Computed values

When the (11-20) RbLiPdF6 surface in P312 (10.5 Å thick) is calculated with DFT (r2SCAN), the specific surface energy is 0.90 J/m^2.
We ran hybrid DFT (HSE06) on SrCaMo2O8 in I-4m2 and found that its lattice constant a is 7.547 angstrom and its c-axis lattice parameter is 6.724 angstrom.